DFT results

We ran PBE0-D3(BJ)//ωB97X-D3(BJ) on OF⁻ formation from gaseous HOF by electron-induced ion-pair dissociation with loss of H⁺ (remark: not checked against measurements) and found that its thermochemical reaction threshold ΔE(0 K) is 15.62 eV. When the gas-phase dissociative ionization e⁻ + Rh(iPr-amd)(CO) → Rh(iPr-amd) + CO⁺ + 2 e⁻ (iPr-amd: N,N'-diisopropylacetamidinato) is calculated with PBE0-D3(BJ)//ωB97X-D3(BJ) (remark: not checked against measurements; a ground state's spin is unsure), the thermochemical reaction threshold ΔE(0 K) is 16.50 eV. When the gas-phase dissociative ionization e⁻ + CHF2CH2 → CHF2⁺ + CH2 + 2 e⁻ (parent molecule: 2,2-difluoroethyl radical) is calculated with ωB97M-V//ωB97X-D3(BJ) (remark: not checked against measurements), the thermochemical reaction threshold ΔE(0 K) is 13.01 eV. We ran B2GP-PLYP-D3(BJ)//ωB97X-D3(BJ) on dissociative ionization of gaseous Ga(OAc) by electron impact yielding Ga⁺ + OAc + 2 e⁻ (remark: not checked against measurements) and found that its thermochemical reaction threshold ΔE(0 K) is 10.66 eV. We ran ωB97M-V//ωB97X-D3(BJ) on the gas-phase dissociative ionization e⁻ + Hf(NMe2)2(OEt) → Hf(NMe2)(OEt) + NMe2⁺ + 2 e⁻ (remark: not checked against measurements; a ground state's spin is unsure; the ion is taken intact, though it has a lower isomer) and found that its thermochemical reaction threshold ΔE(0 K) is 12.45 eV. When the gas-phase ion-pair formation e⁻ + Al(vinyl)3 → Al(vinyl)2⁺ + C2H3⁻ + e⁻ is calculated with CCSD(T)//ωB97X-D3(BJ) (remark: not checked against measurements), the thermochemical reaction threshold ΔE(0 K) is 9.61 eV. We ran B2GP-PLYP-D3(BJ)//ωB97X-D3(BJ) on the gas-phase ion-pair formation e⁻ + EtCHO → CH2CH2CHO⁺ (much stretched) + H⁻ + e⁻ (parent molecule: propanal) (remark: not checked against measurements; DFT may falsely share the charge between the ion's pieces) and found that its thermochemical reaction threshold ΔE(0 K) is 11.79 eV. When electron-impact cracking of ReOF3 gas to ReF3⁺ + O + 2e⁻ is calculated with r2SCAN-D4//ωB97X-D3(BJ) (remark: not checked against measurements), the thermochemical reaction threshold ΔE(0 K) is 15.31 eV.